Calculations on the (1 0 0) surface plane of GaPt2Zr2 (space group C2/c, no. 15) (17.7 Å slab) with HSE06 yield a work function of 3.9 eV.

Calculations on the (10-10) surface plane of Zn5Au (space group P-62m, no. 189) (16.5 Å slab) with HSE06 yield a work function of 3.7 eV.

With BEEF-vdW, we obtain for the (100) surface of Ag2CuSbSe4 (space group I-42m) (8.6 Å film) a work function of 5.2 eV.

Calculations on a (101) film of ZrRh5Al4 (about 9 Å thick (on the ordered crystal's own axes), with Mg for the outermost Al) with GGA-PBEsol yield a work function of 3.8 eV.

Calculations on a (11-20)-cut slab of PdRh (thickness ≈ 10 Å) with r²SCAN yield a work function of 4.8 eV.

Calculations on the (1 0 0) surface plane of Ir2LaB2C (space group I4/mmm, no. 139) (9.6 Å slab) with vdW-DF-cx yield a work function of 3.9 eV.

Calculations on an atomically thin sheet of RuS (ruthenium monosulfide) with r²SCAN (remark: doubtful) yield a work function of 4.8 eV.

Calculations on the (1 1 0) surface plane of CoRuSc2 (space group P4/mmm, no. 123) (6.6 Å slab) with GGA-PBEsol yield a work function of 4.2 eV.

Calculations on the (1 1 0) surface plane of CuCoTi2 (space group Fm-3m, no. 225) (8.4 Å slab) with LDA yield a work function of 4.3 eV.

Calculations on the (11-20) surface plane of Zn2LaSrSi2 (space group P-3m1, no. 164) (6.3 Å slab) with r2SCAN+D4 yield a work function of 3.6 eV.

Calculations on an atomically thin sheet of Mo3TaS4Se4 (space group Pm, no. 6) (1-layer-thick film) with rev-vdW-DF2 (remark: doubtful) yield a work function of 5.5 eV.

Calculations on a (110)-cut slab of Hf4C3N (around 11 Å thick, {100} surface in the parent cubic setting, substitutional Si on the outermost C sites) with HSEsol yield a work function of 4.5 eV.

Calculations on a (110)-cut slab of Ru2TiSi (thickness ≈ 15 Å) with GGA-PBEsol yield a work function of 4.4 eV.

Calculations on a (100)-cut slab of SnInPd2Sr (~9 Å thick, indexed on the ordered crystal's axes, outermost Sn replaced by Pb) with vdW-DF2 yield a work function of 4.0 eV.

Calculations on the (11-20) surface plane of Al3Cu2Ag3 (space group P3m1, no. 156) (4.3 Å slab) with r²SCAN (remark: doubtful) yield a work function of 4.4 eV.

With GAM, we obtain for a (100) film of Ca2Cu2Ga (about 8 Å thick, with Ba for the outermost Ca) a work function of 2.3 eV.

With GGA-PBEsol, we obtain for the (0 0 1) surface plane of Rh3TiZr2 (space group Immm, no. 71) (21.9 Å slab) a work function of 3.9 eV.

With r2SCAN+rVV10, we obtain for the (100) surface of Co3Ni2O8 (space group C2/m) (13.3 Å film) a work function of 5.6 eV.

With HSE06, we obtain for the (1 1 0) surface plane of ZnNb2Hf2 (space group I4/mmm, no. 139) (9.4 Å slab) a work function of 4.5 eV.

With GGA-PBEsol, we obtain for the (1 1 0) surface plane of L21 Co2CrGe (4.0 Å slab) a work function of 4.6 eV.

With r2SCAN+SOC, we obtain for the (1 0 0) surface plane of Nb2HfSi2 (space group P4/mbm, no. 127) (13.6 Å slab) a work function of 4.1 eV.

With WC, we obtain for the (1 1 0) surface plane of Pt2RhTi3 (space group P4/mmm, no. 123) (8.0 Å slab) a work function of 3.8 eV.

Calculations on the (1 0 0) surface plane of AlNi7 (space group I4/mmm, no. 139) (7.0 Å slab) with GGA-PBEsol yield a work function of 4.9 eV.

Calculations on the (1 1 0) surface plane of AlCuNi2 (space group Pmmm, no. 47) (8.2 Å slab) with HSE12s yield a work function of 4.8 eV.